Simulation summary

charge-compensated La/Ge co-doped polar orthorhombic ZrO2 (Pca2_1) with La on 12.5% and Ge on 6.25% of cation sites and vacancies on 3.12% of O sites, σ = 0, single SQS configuration, Zr26La4Ge2O62 by DFT-r2SCAN (remark: the polar phase is strongly distorted; a more distorted form of the stress-free polar phase is lower) → orientationally averaged static dielectric constant, clamped cell 27.2, εaa(0) at fixed strain, a being the long axis 22.8, κ along b (static, fixed strain) 28.5, static k value along the polar c axis at fixed strain 30.3
monoclinic (P21/c) ZrO2 with Ti on 6.25% of the cation sites, clamped to the polar phase's (001) plane at -1% biaxial strain, in its own lowest orientation, one quasi-random Zr30Ti2O64 cell by DFT-PBEsol (remark: not checked against measurements) → orientationally averaged static dielectric constant, clamped cell 21.3, static ε^S33 in the film frame, long axis along the normal and twofold axis in the plane 17.4, average ion-clamped dielectric constant ε∞ 5.46, lowest principal low-frequency permittivity at constant strain, electronic plus ionic 17.0, median principal value of the static relative permittivity tensor, constant strain 22.8, ε_max^S (static, largest principal value) 24.0
gadolinium and tantalum co-doped tetragonal-phase ZrO2 (P42/nmc), at 3.12% and 3.12% of cation sites, respectively, σ = 0, single SQS configuration, Zr30GdTaO64 by DFT (LDA) (remark: the same calculation in r2SCAN+rVV10 missed its lab check; functionals disagree widely) → orientationally averaged static dielectric constant, clamped cell 42.3, lowest principal low-frequency permittivity at constant strain, electronic plus ionic 21.4, median principal value of the static relative permittivity tensor, constant strain 49.6, ε_max^S (static, largest principal value) 55.8
charge-compensated Al/Ga co-doped polar orthorhombic ZrO2 (Pca2_1) with Al on 3.12% and Ga on 3.12% of cation sites and vacancies on 1.56% of O sites, σ = 0, single SQS configuration, Zr30AlGaO63 by DFT (LDA) → orientationally averaged static dielectric constant, clamped cell 28.8, εaa(0) at fixed strain, a being the long axis 21.8, κ along b (static, fixed strain) 27.6, static k value along the polar c axis at fixed strain 37.0
tetragonal (P42/nmc) phase of Hf0.5Zr0.5O2 doped with Sc on 6.25% of cation sites, with 1.56% of the O sites vacant for charge compensation, lattice-matched to the polar phase's (111) plane under +3% biaxial strain, own minimum-energy orientation, cation disorder from a single Hf15Zr15Sc2O63 SQS by DFT-PBEsol (remark: the same calculation in r2SCAN+rVV10 missed its lab check; the tetragonal cell is distorted, and is tetragonal only on average) → orientationally averaged static dielectric constant, clamped cell 29.3, zero-frequency out-of-plane permittivity, strain-clamped, with the fourfold axis roughly 55° from the film normal 24.6, lowest principal low-frequency permittivity at constant strain, electronic plus ionic 21.7, median principal value of the static relative permittivity tensor, constant strain 28.2, ε_max^S (static, largest principal value) 37.9
tetragonal (P42/nmc) phase of HfO2 doped with Nd on 6.25% of cation sites, with 1.56% of the O sites vacant for charge compensation, σ = 0, single SQS configuration, Hf30Nd2O63 by DFT (LDA) (remark: the same calculation in r2SCAN+rVV10 missed its lab check; the tetragonal cell is distorted, and is tetragonal only on average) → orientationally averaged static dielectric constant, clamped cell 35.4, lowest principal low-frequency permittivity at constant strain, electronic plus ionic 23.7, median principal value of the static relative permittivity tensor, constant strain 31.7, ε_max^S (static, largest principal value) 50.8
t-phase (P42/nmc) Hf0.5Zr0.5O2 with Y dopants on 6.25% of cation sites and both compensating (1.56%) and uncompensated (3.12%) vacancies on the O sublattice, σ = 0, single SQS configuration, Hf15Zr15Y2O61 by DFT-PBEsol (remark: the same calculation in r2SCAN+rVV10 missed its lab check) → orientationally averaged static dielectric constant, clamped cell 41.9, lowest principal low-frequency permittivity at constant strain, electronic plus ionic 23.0, median principal value of the static relative permittivity tensor, constant strain 50.6, ε_max^S (static, largest principal value) 52.0
t-phase (P42/nmc) ZrO2 with Si dopants on 12.5% of cation sites filling adjacent cation planes in turn, planes normal to c in the polar phase, unstrained Zr28Si4O64 supercell by DFT-PBEsol (remark: the same calculation in r2SCAN+rVV10 missed its lab check; the tetragonal cell is distorted, and is tetragonal only on average) → orientationally averaged static dielectric constant, clamped cell 33.4, lowest principal low-frequency permittivity at constant strain, electronic plus ionic 20.5, median principal value of the static relative permittivity tensor, constant strain 36.8, ε_max^S (static, largest principal value) 42.8
LaAlO3 perovskite, (110) film at -2% biaxial strain, space group Imma, pseudocubic axes a ≤ b, single domain at 0 K and fixed strain by DFT (LDA) (remark: not checked against measurements) → directionally averaged static relative permittivity εr 22.3, zero-frequency dielectric constant for E ⊥ film plane 23.2, zero-frequency relative permittivity along a 22.9, static κ along the b axis 22.9, static k value in the c direction 21.2
polar orthorhombic (Pca21) Hf0.5Zr0.5O2 with Be on 3.12% of the cation sites and compensating vacancies on 1.56% of the O sites, (001) film, -2% epitaxial strain, one Zr16Hf15BeO63 SQS supercell by DFT-PBEsol (remark: not checked against measurements) → orientationally averaged static dielectric constant, clamped cell 22.6, static relative permittivity εr along the film normal at constant strain 24.7, average ion-clamped dielectric constant ε∞ 5.25, εaa(0) at fixed strain, a being the long axis 19.4, κ along b (static, fixed strain) 23.8, static k value along the polar c axis at fixed strain 24.7
Lu/Ta co-substituted HfO2 (monoclinic, P21/c) with cation fractions of 12.5% and 12.5%, respectively, σ = 0, single SQS configuration, Hf24Lu4Ta4O64 by DFT-r2SCAN → orientationally averaged static dielectric constant, clamped cell 18.5, lowest principal low-frequency permittivity at constant strain, electronic plus ionic 15.1, median principal value of the static relative permittivity tensor, constant strain 19.2, ε_max^S (static, largest principal value) 21.2
r-TiO2 (rutile phase), (111) film strained 50% of the way to the lattice of SnO2, space group Cc, the ideal rutile cell's axes a ≤ b, single domain at 0 K and fixed strain by DFT (LDA) (remark: the same calculation in r2SCAN+rVV10 missed its lab check; the cell is polar, so this may be a frozen ferroelectric's response; undoped rutile TiO2 comes out much too soft) → directionally averaged static relative permittivity εr 258, zero-frequency dielectric constant for E ⊥ film plane 318, zero-frequency relative permittivity along a 155, static κ along the b axis 155, static k value in the c direction 463
Ge/Ti co-substituted ZrO2 (monoclinic, P21/c) with cation fractions of 3.12% and 3.12%, respectively, σ = 0, single SQS configuration, Zr30GeTiO64 by DFT-PBEsol → orientationally averaged static dielectric constant, clamped cell 21.3, lowest principal low-frequency permittivity at constant strain, electronic plus ionic 17.4, median principal value of the static relative permittivity tensor, constant strain 21.8, ε_max^S (static, largest principal value) 24.6
tetragonal P42/nmc phase of Hf0.5Zr0.5O2 with Ge on 3.12% of the cation sublattice and charge-uncompensated vacancies on 3.12% of the O sublattice, σ = 0, single SQS configuration, Zr16Hf15GeO62 by DFT-r2SCAN (remark: the same calculation in r2SCAN+rVV10 missed its lab check; the tetragonal cell is distorted, and is tetragonal only on average; linear only in small fields; functionals disagree widely) → orientationally averaged static dielectric constant, clamped cell 44.3, lowest principal low-frequency permittivity at constant strain, electronic plus ionic 19.5, median principal value of the static relative permittivity tensor, constant strain 50.0, ε_max^S (static, largest principal value) 63.5
polar orthorhombic (Pca21) Hf0.5Zr0.5O2 with Ca on 3.12% of the cation sites and compensating vacancies on 1.56% of the O sites, (001) film at 0% biaxial strain, one quasi-random Zr16Hf15CaO63 cell by r2SCAN+rVV10 (remark: not checked against measurements) → orientationally averaged static dielectric constant, clamped cell 23.0, static relative permittivity εr along the film normal at constant strain 24.7, average ion-clamped dielectric constant ε∞ 4.83, εaa(0) at fixed strain, a being the long axis 20.0, κ along b (static, fixed strain) 24.2, static k value along the polar c axis at fixed strain 24.7
Gd/Ta co-substituted Hf0.5Zr0.5O2 (monoclinic, P21/c) with cation fractions of 12.5% and 12.5%, respectively, σ = 0, single SQS configuration, Hf12Zr12Gd4Ta4O64 by DFT-PBEsol → orientationally averaged static dielectric constant, clamped cell 20.6, lowest principal low-frequency permittivity at constant strain, electronic plus ionic 16.5, median principal value of the static relative permittivity tensor, constant strain 21.5, ε_max^S (static, largest principal value) 23.7
Ruddlesden-Popper Sr2TiO4 with 4 Ca for Sr in 4 formula units, lowest arrangement found, stress-free, space group P-421m, the ideal Ruddlesden-Popper cell's axes a ≤ b, single domain at 0 K and fixed strain by DFT (LDA) (remark: the same calculation in r2SCAN+rVV10 missed its lab check) → directionally averaged static relative permittivity εr 45.7, zero-frequency relative permittivity along a 59.2, static κ along the b axis 59.2, static k value in the c direction 18.6
anatase-phase TiO2 in which 1 Bi and 1 Ta replace Ti atoms in a cell of 8 formula units, most stable of the configurations tested, unstressed P1 structure, axes as in ideal anatase with a ≤ b, single-domain constant-strain values at 0 K by DFT (LDA) (remark: the same calculation in r2SCAN+rVV10 missed its lab check; the cell is polar, so this may be a frozen ferroelectric's response) → directionally averaged static relative permittivity εr 64.5, zero-frequency relative permittivity along a 45.1, static κ along the b axis 121, static k value in the c direction 27.3
tetragonal (P42/nmc) HfO2 with Y on 12.5% of the cation sites, Ti on 6.25% of the cation sites and compensating vacancies on 3.12% of the O sites, stress-free, one quasi-random Hf26Y4Ti2O62 cell by DFT-HSE06 (remark: the same calculation in r2SCAN+rVV10 missed its lab check; the tetragonal cell is distorted, and is tetragonal only on average) → orientationally averaged static dielectric constant, clamped cell 28.7, lowest principal low-frequency permittivity at constant strain, electronic plus ionic 25.2, median principal value of the static relative permittivity tensor, constant strain 28.3, ε_max^S (static, largest principal value) 32.6
P21/c HfO2 with 37.5% of the cations replaced by Sn, σ = 0, single SQS configuration, Hf20Sn12O64 by r2SCAN+rVV10 (remark: the monoclinic phase is strongly distorted) → orientationally averaged static dielectric constant, clamped cell 21.5, lowest principal low-frequency permittivity at constant strain, electronic plus ionic 14.1, median principal value of the static relative permittivity tensor, constant strain 20.6, ε_max^S (static, largest principal value) 29.8
P21/c monoclinic phase of Hf0.5Zr0.5O2 with Zn dopants at 3.12% of cation sites and charge-neutralizing O vacancies at 1.56% of sites, σ = 0, single SQS configuration, Zr16Hf15ZnO63 by DFT-r2SCAN → orientationally averaged static dielectric constant, clamped cell 18.7, lowest principal low-frequency permittivity at constant strain, electronic plus ionic 15.7, median principal value of the static relative permittivity tensor, constant strain 19.6, ε_max^S (static, largest principal value) 20.9
P21/c Hf0.5Zr0.5O2 with 6.25% of the cations replaced by Ce, lattice-matched to the polar phase's (111) plane under +3% biaxial strain, own minimum-energy orientation, cation disorder from a single Hf15Zr15Ce2O64 SQS by DFT-PBEsol (remark: not checked against measurements) → orientationally averaged static dielectric constant, clamped cell 22.0, static permittivity normal to the film at fixed strain, with its long axis at about 55° to the film's normal, its twofold axis at about 55° to the film's normal and the normal within its obtuse angle 22.2, average ion-clamped dielectric constant ε∞ 5.43, lowest principal low-frequency permittivity at constant strain, electronic plus ionic 18.1, median principal value of the static relative permittivity tensor, constant strain 23.0, ε_max^S (static, largest principal value) 24.9
P21/c monoclinic phase of HfO2 with Al dopants at 6.25% of cation sites and charge-neutralizing O vacancies at 1.56% of sites, lattice-matched to the polar phase's (111) plane under +1% biaxial strain, own minimum-energy orientation, cation disorder from a single Hf30Al2O63 SQS by DFT-r2SCAN (remark: not checked against measurements; the monoclinic phase is strongly distorted) → orientationally averaged static dielectric constant, clamped cell 25.9, low-frequency clamped dielectric constant normal to the film, long axis at about 55° and twofold axis at about 55° to the normal, normal within its acute angle 20.7, average ion-clamped dielectric constant ε∞ 4.42, lowest principal low-frequency permittivity at constant strain, electronic plus ionic 16.8, median principal value of the static relative permittivity tensor, constant strain 24.3, ε_max^S (static, largest principal value) 36.8
monoclinic (P21/c) HfO2, clamped to the polar phase's (101) plane at 0% biaxial strain, in its own lowest orientation by DFT (LDA) (remark: not checked against measurements; the monoclinic phase is strongly distorted; linear only in small fields; functionals disagree widely) → orientationally averaged static dielectric constant, clamped cell 69.4, static permittivity normal to the film (at fixed strain, with its long axis at about 45° to the film's normal, its twofold axis in the film's plane and the normal within its acute angle) 48.8, lowest principal low-frequency permittivity at constant strain, electronic plus ionic 16.0, median principal value of the static relative permittivity tensor, constant strain 28.2, ε_max^S (static, largest principal value) 163.9
rutile-structured TiO2 with Ti-site Si substitution (1 in 8 f.u.), pseudomorphic (101) film on RuO2, single-domain P-1 phase, ideal rutile frame, at 0 K and constant strain by DFT (LDA) (remark: the same calculation in r2SCAN+rVV10 missed its lab check; undoped rutile TiO2 comes out much too soft) → directionally averaged static relative permittivity εr 93.4, zero-frequency dielectric constant for E ⊥ film plane 108, zero-frequency relative permittivity along a 87.7, static κ along the b axis 74.1, static k value in the c direction 118
r-TiO2 (rutile phase), (101) film at -3% biaxial strain, space group P21/c, the ideal rutile cell's axes, single domain at 0 K and fixed strain by DFT (LDA) (remark: the same calculation in r2SCAN+rVV10 missed its lab check; undoped rutile TiO2 comes out much too soft) → directionally averaged static relative permittivity εr 166, zero-frequency dielectric constant for E ⊥ film plane 245, zero-frequency relative permittivity along a 178, static κ along the b axis 129, static k value in the c direction 191
SrTiO3 perovskite, (110) film at -2% biaxial strain, space group Imm2, pseudocubic axes a ≤ b, single domain at 0 K and fixed strain by DFT-PBEsol (remark: the same calculation in r2SCAN+rVV10 missed its lab check; functionals disagree over twofold along one direction; functionals disagree on whether it's polar; the cell is polar, so this may be a frozen ferroelectric's response; omits the quantum motion that keeps real SrTiO3 non-polar) → directionally averaged static relative permittivity εr 330, zero-frequency dielectric constant for E ⊥ film plane 339, zero-frequency relative permittivity along a 437, static κ along the b axis 414, static k value in the c direction 139
tetragonal (P42/nmc) Hf0.5Zr0.5O2 with Gd on 6.25% of the cation sites and compensating vacancies on 1.56% of the O sites, clamped to the polar phase's (111) plane at -3% biaxial strain, in its own lowest orientation, one quasi-random Hf15Zr15Gd2O63 cell by r2SCAN+rVV10 (remark: this method missed its lab check; the tetragonal cell is distorted, and is tetragonal only on average) → orientationally averaged static dielectric constant, clamped cell 26.5, zero-frequency out-of-plane permittivity, strain-clamped, with the fourfold axis roughly 55° from the film normal 26.8, lowest principal low-frequency permittivity at constant strain, electronic plus ionic 19.0, median principal value of the static relative permittivity tensor, constant strain 26.9, ε_max^S (static, largest principal value) 33.7
polar o-Hf0.5Zr0.5O2 co-doped with cation-site Al (12.5%) and anion-site F (6.25%), σ = 0, single SQS configuration, Hf14Zr14Al4O60F4 by DFT (LDA) (remark: a more distorted form of the stress-free polar phase is lower) → orientationally averaged static dielectric constant, clamped cell 23.9, εaa(0) at fixed strain, a being the long axis 19.3, κ along b (static, fixed strain) 23.9, static k value along the polar c axis at fixed strain 28.6
tetragonal (P42/nmc) ZrO2 with Si on 3.12% of the cation sites and uncompensated vacancies on 3.12% of the O sites, stress-free, one quasi-random Zr31SiO62 cell by DFT-HSE06 (remark: the same calculation in r2SCAN+rVV10 missed its lab check) → orientationally averaged static dielectric constant, clamped cell 42.7, lowest principal low-frequency permittivity at constant strain, electronic plus ionic 20.8, median principal value of the static relative permittivity tensor, constant strain 52.9, ε_max^S (static, largest principal value) 54.2
polar orthorhombic (Pca21) ZrO2 with Sn on 25% of the cation sites, stress-free, one quasi-random Zr24Sn8O64 cell by r2SCAN+rVV10 → orientationally averaged static dielectric constant, clamped cell 25.1, εaa(0) at fixed strain, a being the long axis 18.7, κ along b (static, fixed strain) 25.8, static k value along the polar c axis at fixed strain 30.8
rutile TiO2 codoped with 2 In_Ti and 2 Ta_Ti per 8 f.u., lowest arrangement found, stress-free, space group Ima2, the ideal rutile cell's axes a ≤ b, single domain at 0 K and fixed strain by DFT-PBEsol (remark: the same calculation in r2SCAN+rVV10 missed its lab check; undoped rutile TiO2 comes out much too soft) → directionally averaged static relative permittivity εr 97.8, zero-frequency relative permittivity along a 98.4, static κ along the b axis 98.4, static k value in the c direction 96.7